Simulation summary

Q: What does r2SCAN+rVV10 give for Pnma GeSe(100) on Fm-3m HfO2(110)?
A: The interfacial work of separation is 0.752 J/m², the smallest cross-interface atomic separation is 1.90 Å and the interface dipole potential is 1.06 eV.